{"compound": "H2S adsorbate on an InP(100)-(2×2) slab ending in P dimers that each hold one H atom", "system": "coverage 0.72 × 10¹⁴ cm⁻², molecular state", "method": "r2SCAN+rVV10", "shortest nonbonded distance from adsorbate S to surface In [Å]": 3.59, "largest change in S-H bond length on adsorption [Å]": 0.006}